Computed values

formula	symmetry	system	functional	remark	result
Re	P6_3/mmc, No. 194	C_i migration, along the fastest axis, parallel to the (001) plane, CH4 and H2 partial pressures of 1 bar each, dilute-solution approximation, compound formation neglected	r²SCAN+rVV10 + harmonic transition-state theory on rescaled r²SCAN geometries and vibrations	the same calculation in r2SCAN missed its lab check on diffusivities	log₁₀ of the permeability Φ (atoms m⁻¹ s⁻¹) at 100 °C -19.1; log₁₀ of the permeability Φ (atoms m⁻¹ s⁻¹) at 400 °C 1.9
VSi2	P6_222, No. 180	C_i migration, along the fastest axis, parallel to the (001) plane, CH4 and H2 partial pressures of 1 bar each, dilute-solution approximation, compound formation neglected	r²SCAN+rVV10 + harmonic transition-state theory on rescaled r²SCAN geometries and vibrations	not checked against measurements; reaching this path from the most stable site may cost more	log₁₀ of the permeability Φ (atoms m⁻¹ s⁻¹) at 100 °C -37.2; log₁₀ of the permeability Φ (atoms m⁻¹ s⁻¹) at 400 °C -8.5; log₁₀ of the permeability Φ (atoms m⁻¹ s⁻¹) at 800 °C 5.1
RuO2	P4_2/mnm, No. 136	He_i migration, in a 1 bar helium atmosphere, along [001] where transport is fastest, solute assumed to remain dilute and form no compounds	r²SCAN+rVV10 + harmonic transition-state theory on rescaled r²SCAN geometries and vibrations	not checked against measurements; run without spin, though r2SCAN would give the crystal moments; rough, as the barrier is comparable to kT	log₁₀ of the permeability Φ (atoms m⁻¹ s⁻¹) at 100 °C -14.8; log₁₀ of the permeability Φ (atoms m⁻¹ s⁻¹) at 400 °C -1.2; log₁₀ of the permeability Φ (atoms m⁻¹ s⁻¹) at 800 °C 5.1
Ni2Al3	P-3m1, No. 164	F_i migration, along the fastest axis, parallel to the (001) plane, HF and H2 partial pressures of 1 bar each, dilute-solution approximation, compound formation neglected	r²SCAN + harmonic transition-state theory	not checked against measurements; the barrier within one plane is at rougher settings; one saddle of the network is mostly a move of host atoms, with an assumed prefactor; one hop wasn't confirmed by a DFT saddle, so a barrier may be higher; reaching this path from the most stable site may cost more	log₁₀ of the permeability Φ (atoms m⁻¹ s⁻¹) at 100 °C -0.3; log₁₀ of the permeability Φ (atoms m⁻¹ s⁻¹) at 400 °C 7.7; log₁₀ of the permeability Φ (atoms m⁻¹ s⁻¹) at 800 °C 11.6
W	Pm-3n, No. 223	P_i migration, P_PH3 = P_H2 = 1 bar, hypothetical dilute solution with compound formation suppressed	RPBE + harmonic transition-state theory on rescaled r²SCAN geometries and vibrations	not checked against measurements	log₁₀ of the permeability Φ (atoms m⁻¹ s⁻¹) at 100 °C -34.6; log₁₀ of the permeability Φ (atoms m⁻¹ s⁻¹) at 400 °C -8.9; log₁₀ of the permeability Φ (atoms m⁻¹ s⁻¹) at 800 °C 3.1
NbB2	P6/mmm	O migration by the interstitial mechanism, in the fastest direction, within the (001) plane, under 1 bar each of H2O and H2, as if the solution stayed dilute and no compound formed	r²SCAN + harmonic transition-state theory	not checked against measurements; the real crystal is probably full of vacancies, unlike this ideal one	log₁₀ of the permeability Φ (atoms m⁻¹ s⁻¹) at 100 °C -46.9; log₁₀ of the permeability Φ (atoms m⁻¹ s⁻¹) at 400 °C -17.1; log₁₀ of the permeability Φ (atoms m⁻¹ s⁻¹) at 800 °C -3.2
ZrN	Fm-3m, No. 225	B_i migration, B on the N sublattice in equilibrium, displaced N ejected, ambient 1 bar B2H6 plus 1 bar H2, dilute-limit, compound formation neglected	r²SCAN+rVV10 + harmonic transition-state theory on rescaled r²SCAN geometries and vibrations	not checked against measurements	log₁₀ of the permeability Φ (atoms m⁻¹ s⁻¹) at 100 °C -54.4; log₁₀ of the permeability Φ (atoms m⁻¹ s⁻¹) at 400 °C -17.7; log₁₀ of the permeability Φ (atoms m⁻¹ s⁻¹) at 800 °C -0.6
TiC	Fm-3m, No. 225	He_i migration, ground state He on a C site with the C atom pushed out, 1 bar He, dilute limit, no compound formation	RPBE + harmonic transition-state theory on rescaled r²SCAN geometries and vibrations	not checked against measurements; reaching this path from the most stable site may cost more	log₁₀ of the permeability Φ (atoms m⁻¹ s⁻¹) at 100 °C -66.3; log₁₀ of the permeability Φ (atoms m⁻¹ s⁻¹) at 400 °C -29.6; log₁₀ of the permeability Φ (atoms m⁻¹ s⁻¹) at 800 °C -12.5
TiB2	P6/mmm, No. 191	N_i migration, direction of maximum diffusivity [001], in N2 at 1 bar, extrapolated from infinite dilution, compound phases not considered	RPBE + harmonic transition-state theory on rescaled r²SCAN geometries and vibrations	not checked against measurements; one hop wasn't confirmed by a DFT saddle, so a barrier may be higher; reaching this path from the most stable site may cost more	log₁₀ of the permeability Φ (atoms m⁻¹ s⁻¹) at 100 °C -53.3; log₁₀ of the permeability Φ (atoms m⁻¹ s⁻¹) at 400 °C -21.7; log₁₀ of the permeability Φ (atoms m⁻¹ s⁻¹) at 800 °C -6.9
NiSi2	Fm-3m, No. 225	F_i migration, P_HF = P_H2 = 1 bar, hypothetical dilute solution with compound formation suppressed	r²SCAN + harmonic transition-state theory	not checked against measurements	log₁₀ of the permeability Φ (atoms m⁻¹ s⁻¹) at 100 °C -28.0; log₁₀ of the permeability Φ (atoms m⁻¹ s⁻¹) at 400 °C -7.4; log₁₀ of the permeability Φ (atoms m⁻¹ s⁻¹) at 800 °C 2.2
PtAl2	Fm-3m	Br migration by the interstitial mechanism, at rest Br takes a site of Pt and pushes that atom out, under 1 bar each of HBr and H2, as if the solution stayed dilute and no compound formed	PBEsol + harmonic transition-state theory on rescaled r²SCAN geometries and vibrations	not checked against measurements; the lowest interstitial has a host atom off its site, which may take a high barrier to reach; in the undisturbed crystal it would dissolve less, bind to vacancies much more strongly and perhaps move faster; one saddle of the network is mostly a move of host atoms, with an assumed prefactor; reaching this path from the most stable site may cost more	log₁₀ of the permeability Φ (atoms m⁻¹ s⁻¹) at 100 °C -34.6; log₁₀ of the permeability Φ (atoms m⁻¹ s⁻¹) at 400 °C -11.2; log₁₀ of the permeability Φ (atoms m⁻¹ s⁻¹) at 800 °C -0.2
TaN	P-62m	Br migration by the interstitial mechanism, at rest Br takes a site of N and pushes that atom out, in the fastest direction, along [001], under 1 bar of Br2, as if the solution stayed dilute and no compound formed	RPBE + harmonic transition-state theory on rescaled r²SCAN geometries and vibrations	not checked against measurements; the small cell strains the interstitial, raising its energy; the small cell strains the saddle, raising its energy; one saddle of the network is mostly a move of host atoms, with an assumed prefactor; a lower path may have been missed	log₁₀ of the permeability Φ (atoms m⁻¹ s⁻¹) at 100 °C -150.3; log₁₀ of the permeability Φ (atoms m⁻¹ s⁻¹) at 400 °C -75.5; log₁₀ of the permeability Φ (atoms m⁻¹ s⁻¹) at 800 °C -40.9
Ni3Al	Pm-3m, No. 221	I_i migration, ground state I on an Al site with the Al atom pushed out, 1 bar I2, dilute limit, no compound formation	PBEsol + harmonic transition-state theory on rescaled r²SCAN geometries and vibrations	not checked against measurements; run without spin, though r2SCAN would give the crystal moments; the lowest interstitial has a host atom off its site, which may take a high barrier to reach; in the undisturbed crystal it would dissolve less, bind to vacancies much more strongly and perhaps move faster; the small cell strains the interstitial, raising its energy; the small cell strains the saddle, raising its energy; one saddle of the network is mostly a move of host atoms, with an assumed prefactor; reaching this path from the most stable site may cost more	log₁₀ of the permeability Φ (atoms m⁻¹ s⁻¹) at 100 °C -76.0; log₁₀ of the permeability Φ (atoms m⁻¹ s⁻¹) at 400 °C -34.4; log₁₀ of the permeability Φ (atoms m⁻¹ s⁻¹) at 800 °C -15.2
WN	Pm-3m	Cl migration by the interstitial mechanism, at rest Cl takes a site of N and pushes that atom out, under 1 bar each of HCl and H2, as if the solution stayed dilute and no compound formed	PBEsol + harmonic transition-state theory on rescaled r²SCAN geometries and vibrations	not checked against measurements; the lowest interstitial has a host atom off its site, which may take a high barrier to reach; in the undisturbed crystal it would dissolve less, bind to vacancies much more strongly and perhaps move faster; one saddle of the network is mostly a move of host atoms, with an assumed prefactor; a lower path may have been missed	log₁₀ of the permeability Φ (atoms m⁻¹ s⁻¹) at 100 °C -102.1; log₁₀ of the permeability Φ (atoms m⁻¹ s⁻¹) at 400 °C -49.3; log₁₀ of the permeability Φ (atoms m⁻¹ s⁻¹) at 800 °C -24.8